compound, space group, system, theory, remark, result
strontium zinc gallium silicide (Sr2Zn3Ga4Si), "P-4m2, #115", -, DFT-HSE06, -, electronic density of states near the Fermi level (within about 0.4 eV) 0.278 states/eV per atom
Sc3Co2Al4 intermetallic, "P-6, #174", "neutral aluminum antisite on the scandium site (Al(Sc)), 27-atom cell", DFT-r2SCAN, -, electronic density of states near the Fermi level (within about 0.4 eV) 0.446 states/eV per atom; spin polarization near E_F -3.33 %; total magnetization of the cell 1.894 μB; largest single-site spin moment (m_max) 0.804 μB
Zr4IrPt intermetallic, "P4/mcc, #124", "neutral interstitial platinum (Pt(i)), 24-atom cell", DFT-HSE06, "doubtful: the average over energy may be far from the value at the Fermi level itself, and can even change the other way", electronic density of states near the Fermi level (within about 0.4 eV) 0.773 states/eV per atom
TaNbV2O6, R3, "W substituting for V (site 1 of 2), 1 in 8", DFT-PBEsol, -, electronic density of states near the Fermi level (within about 0.4 eV) 0.445 states/eV per atom; spin polarization near E_F -3.50 %; total magnetization of the cell 12.19 μB; largest single-site spin moment (m_max) 1.470 μB
TaRe3S4Te4, "R3m, #160", "sulfur-site antimony (Sb(S)) (next to 3 Re), 1 in 16", r2SCAN+SOC, -, electronic density of states near the Fermi level (within about 0.4 eV) 0.417 states/eV per atom
W3MoGe2Si6, C2/m, "neutral W-on-Ge antisite, 36-atom cell", DFT-PBEsol, -, electronic density of states near the Fermi level (within about 0.4 eV) 0.262 states/eV per atom
BaPt2Cd4 intermetallic, "P42/mnm, #136", "cadmium-site indium (In(Cd)), 1 in 16", DFT-r2SCAN, -, electronic density of states near the Fermi level (within about 0.4 eV) 0.337 states/eV per atom
Ti3MnRh2 intermetallic, "P4/mmm, #123", -, LDA (VWN), -, electronic density of states near the Fermi level (within about 0.4 eV) 0.804 states/eV per atom
hafnium tungsten silicide (HfWSi), "Pnma, #62", "hafnium-site gold (Au(Hf)), 1 in 8", r2SCAN+SOC, -, electronic density of states near the Fermi level (within about 0.4 eV) 0.319 states/eV per atom
hafnium telluride (Hf3Te), "P1, #1", "tellurium-site selenium (Se(Te)), 1 in 8", DFT-r2SCAN, -, electronic density of states near the Fermi level (within about 0.4 eV) 0.602 states/eV per atom
gadolinium iridium silicide (GdIr2Si2), "I4/mmm, #139", -, DFT-HSE06, not the ground state, electronic density of states near the Fermi level (within about 0.4 eV) 0.240 states/eV per atom; spin polarization near E_F 6.22 %; largest single-site spin moment (m_max) 7.107 μB
barium gold gallium germanide (Ba2AuGa3Ge4), "P-4m2, #115", -, r2SCAN+SOC, -, electronic density of states near the Fermi level (within about 0.4 eV) 0.313 states/eV per atom
Mo3RuFe8 intermetallic, "P3m1, #156", "neutral molybdenum antisite on the iron site (Mo(Fe)) (site 2 of 4), 36-atom cell", DFT-r2SCAN, doubtful, electronic density of states near the Fermi level (within about 0.4 eV) 1.087 states/eV per atom; spin polarization near E_F -9.30 %; total magnetization of the cell 44.72 μB; largest single-site spin moment (m_max) 2.404 μB
hafnium titanium niobium silicide (Hf2TiNbSi8), "Pm, #6", -, HSEsol, -, electronic density of states near the Fermi level (within about 0.4 eV) 0.270 states/eV per atom
Ti3Co2Ga3 intermetallic, "P31m, #157", "neutral gallium vacancy defect (Vac(Ga)), 24-atom cell", DFT-PBEsol, -, electronic density of states near the Fermi level (within about 0.4 eV) 0.661 states/eV per atom
titanium selenide (Ti3Se4), "P63/m, #176", "titanium-site iridium (Ir(Ti)), 1 in 12", DFT-HSE06, -, electronic density of states near the Fermi level (within about 0.4 eV) 0.430 states/eV per atom
tungsten digermanide (WGe2), "P6222, #180", -, SCAN, -, electronic density of states near the Fermi level (within about 0.4 eV) 0.244 states/eV per atom
lanthanum zinc silicide (LaZnSi), "I-4m2, #119", "neutral zinc vacancy defect (Vac(Zn)), 30-atom cell", DFT-PBEsol, -, electronic density of states near the Fermi level (within about 0.4 eV) 0.588 states/eV per atom
HfCrCo, Amm2, "neutral Cr vacancy (next to 2 Co, 4 Cr and 6 Hf), 36-atom cell", r2SCAN+rVV10, -, electronic density of states near the Fermi level (within about 0.4 eV) 1.054 states/eV per atom
RhCo2Ni3Al6 intermetallic, "Amm2, #38", "cobalt-site gallium (Ga(Co)) (site 2 of 2), 1 in 4", DFT-PBEsol, -, electronic density of states near the Fermi level (within about 0.4 eV) 0.480 states/eV per atom; spin polarization near E_F -2.09 %; total magnetization of the cell 1.23 μB; largest single-site spin moment (m_max) 0.407 μB
Co5B2P, "Fmmm, #69", -, DFT-r2SCAN, -, electronic density of states near the Fermi level (within about 0.4 eV) 0.564 states/eV per atom; spin polarization near E_F -44.06 %; largest single-site spin moment (m_max) 1.306 μB
Hf3Zn2In intermetallic, "P4/mmm, #123", -, DFT-r2SCAN, -, electronic density of states near the Fermi level (within about 0.4 eV) 0.739 states/eV per atom; Voigt–Reuss–Hill shear modulus 47.86 GPa; isotropic Young's modulus in the Voigt–Reuss–Hill (VRH) scheme 125.8 GPa; elastic stiffness coefficient c11 156.4 GPa; elastic stiffness coefficient c12 86.85 GPa; elastic stiffness coefficient c13 95.37 GPa
TaNb4VN6, R3, "neutral Nb vacancy (site 2 of 2), 48-atom cell", BEEF-vdW, -, electronic density of states near the Fermi level (within about 0.4 eV) 0.308 states/eV per atom
MoTaS4, P-6m2, "P substituting for S (next to 3 Mo), 1 in 16", vdW-DF-cx, -, electronic density of states near the Fermi level (within about 0.4 eV) 0.471 states/eV per atom
titanium(III) sulfide (Ti2S3), "P-31c, #163", "neutral titanium vacancy defect (Vac(Ti)) (site 3 of 3), 40-atom cell", DFT-r2SCAN, -, electronic density of states near the Fermi level (within about 0.4 eV) 0.561 states/eV per atom
NpAsSe, "P4/nmm, #129", "neutral neptunium vacancy defect (Vac(Np)), 24-atom cell", SOGGA, -, electronic density of states near the Fermi level (within about 0.4 eV) 1.754 states/eV per atom; spin polarization near E_F 85.23 %; total magnetization of the cell 22.61 μB; largest single-site spin moment (m_max) 3.375 μB
Mg2YPt9 intermetallic, "P4/mmm, #123", "magnesium-site tin (Sn(Mg)), 1 in 4", TM, -, electronic density of states near the Fermi level (within about 0.4 eV) 0.692 states/eV per atom
delta-molybdenum mononitride, "P63mc, #186", -, SG4, -, electronic density of states near the Fermi level (within about 0.4 eV) 0.405 states/eV per atom
Cu3SiTe4, "I-42m, #121", -, DFT-r2SCAN, -, electronic density of states near the Fermi level (within about 0.4 eV) 0.441 states/eV per atom
rubidium sodium titanium fluoride (Rb2NaTiF6), "Fm-3m, #225", "fluorine-site sulfur (S(F)), 1 in 24", DFT-r2SCAN, "doubtful: the cells may differ in a second way, such as a distortion that only some of them made, so their differences needn't come from the stated change", electronic density of states near the Fermi level (within about 0.4 eV) 0.250 states/eV per atom
HfTiMoCo intermetallic, "F-43m, #216", "neutral titanium vacancy defect (Vac(Ti)), 32-atom cell", DFT-r2SCAN, "doubtful: the cells may be in different spin or electronic states, so their differences needn't come from the stated change", electronic density of states near the Fermi level (within about 0.4 eV) 0.834 states/eV per atom; total magnetization of the cell 2.393 μB
strontium iron phosphide (SrFe2P4), "I4/mmm, #139", -, HSE12s, -, electronic density of states near the Fermi level (within about 0.4 eV) 0.363 states/eV per atom